Calculated properties

ZnInGaO4 [R3m], As on Ga's site, ordered model, neutral, 1e20 defects/cm³ / r2SCAN + T-matrix and Boltzmann transport (remark: this method missed its lab check; the real, disordered material conducts heat much less well; rough, as an atom is too loosely held to be harmonic) / average inverse phonon lifetime due to defects at 0.5 THz: 0.088 ns⁻¹ / average inverse phonon lifetime due to defects at 1 THz: 2.2 ns⁻¹ / average inverse phonon lifetime due to defects at 1.5 THz: 40 ns⁻¹